First-principles data

formula & symmetry & system & functional & remark & specific surface energy [J m⁻²] \\
\hline
HgZnSSe(11-20) slab & R3m, #160 & 6.1 Å thick layer & DFT (PBEsol) & - & 0.34 \\
GaIn2P3(1 0 0) slab & I-4m2, #119 & 4.0 Å thick layer & DFT (PBE) & doubtful: it includes the strain energy of another functional's geometry & 0.53 \\
SnSi4CGe4(1 0 0) slab & Imm2, #44 & 3.8 Å thick layer & DFT (PBE) & - & 0.74 \\
rhombohedral GeTe(11-20) slab & - & 4.2 Å thick layer & PET-MAD-S 1.6 (machine-learned potential) & - & 0.22 \\
VTa2C3(0 1 0) slab & Immm, #71 & 4.4 Å thick layer & optB88-vdW & doubtful: it includes the strain energy of another functional's geometry & 1.81 \\
ZnMg2(10-10) slab & P-62m, #189 & 13.9 Å thick layer & DFT (PBE) & - & 0.68 \\
chalcopyrite InAgSe2(1 1 0) slab & - & 10.9 Å thick layer & PET-MAD-S 1.6+D3(BJ) (machine-learned potential) & - & 0.46 \\
ReW3(0001) slab & R-3m, #166 & 3.6 Å thick layer & DFT (PBEsol) & - & 3.62 \\